## Ti2Pd2Ni2InAl (P-4m2)
PBEsol results
bulk modulus B: 168 GPa

## MgCdZnS3 (P63mc)
N12-SX results
calculated electronic band gap: 3.0 eV

## inverse spinel Mg2TiO4 (Imma)
PBEsol results
volume per atom: 11 Å³ per atom

## Cs2KMoBrF5 (I4mm), +1.5% isotropic strain within the (001) plane
PBEsol results
calculated electronic band gap: 1.6 eV